r2SCAN meta-GGA gives Cs2NaLaCl6 in P4/mmm a cell volume per atom of 33.6 Å^3/atom.
As measured, Al2O3 (hR10, R-3c) has a band gap of 8.7 eV (ceramic, >99% purity). r2SCAN+SOC gives Al₂O₃ in Pna2₁ a calculated minimum direct energy gap of 5.994 eV.
DFT (PBE) gives FeCo₉ in P6̄m2 (under an applied pressure of 4.5 GPa) a relative volume change of -2.087 %.
DFT (PBE) predicts that SnGa₇ in R3 has a crystal density of 6.143 g cm⁻³, an average distance from each atom to its closest neighbor of 2.813 angstrom, a lattice parameter a of 9.091 angstrom, a cell parameter along the c axis of 6.876 angstrom and a mean bond length between the Ga site and its 4 nearest neighbours of 2.826 angstrom.
r2SCAN+rVV10 predicts that In₆P₃AsSb₂ in Pm (remark: doubtful: it includes the strain energy of another functional's geometry) has a formation energy per atom of -0.26 eV per atom.
DFT (PBEsol) predicts that BaMn2Bi2 in I4/mmm (+3.6% biaxial strain in the (100) plane) has a cell volume per atom of 28.6 Å^3/atom.
PBE+D3 predicts that MgCdNF in P3m1 (under biaxial strain of +3% in the (0001) plane, other dimensions fixed) has a calculated Eg of 0.00 eV.
LAK gives a sheet of In6TeS2Se3 (remark: doubtful) an electron affinity χ of 4.01 eV.
When unstrained HfC (B1 NaCl, Fm-3m) is measured, the shear modulus is 195 GPa (298 K). When unstrained HfC (NaCl type, Fm-3m) is measured, the Young's modulus is 424.4 GPa (298 K, sample density 11.94 g/cm3, not fully dense). DFT (PBE) gives HfC in Fm3̄m (using the TiC cell parameters) a DOS within ~0.2 eV of EF of 0.126 states/eV per atom, a G_VRH of 282.0 GPa, a VRH-averaged elastic modulus E of 715.6 GPa, an elastic stiffness coefficient c11 of 1116 GPa, an elastic stiffness coefficient c12 of 215.8 GPa and an elastic stiffness coefficient c44 of 204.4 GPa.
PET-MAD-S 1.6 (machine-learned potential) predicts that B2 BeNi (-1.6% equibiaxial strain in (001)) has a strain energy of 3.829 meV atom⁻¹ and an avg. in-plane stress (+ = tension) of -4.435 GPa.
DFT (PBEsol) gives AgIn in R3̄m (+3% equibiaxial strain in (0001)) a lattice strain perpendicular to the (0001) planes of -2.391 %.
DFT (PBE) predicts that Ga₂InAs₃ in Imm2 has a crystal density of 5.177 g cm⁻³, an average distance from each atom to its closest neighbor of 2.517 angstrom, a lattice parameter a of 4.161 angstrom, a b-axis lattice constant of 12.50 angstrom, a cell parameter along the c axis of 5.909 angstrom and a mean bond length between the In site and its 4 nearest neighbours of 2.660 angstrom.